r2SCAN run on CrB-type ScGa finished: C11 = 118 GPa, C12 = 47.0 GPa, C13 = 68.5 GPa, C22 = 180 GPa, C23 = 42.3 GPa, C33 = 136 GPa
r2SCAN run on CaMgSn6 in P4/mmm finished: C11 = 65.7 GPa, C12 = 42.0 GPa, C13 = 40.1 GPa, C33 = 69.2 GPa, C44 = 12.0 GPa, C66 = 21.1 GPa